Simulation summary

Task: estimate the DFT (r2SCAN) result for Cd on Zn's site in MgZnO2 in Pmc21 (an ordered alloy) (remark: this charge state isn't settled).
Answer: shortest Cd–O separation, defect charge +1 2.12 angstrom and off-centre displacement of the Cd atom at charge +1 0.17 angstrom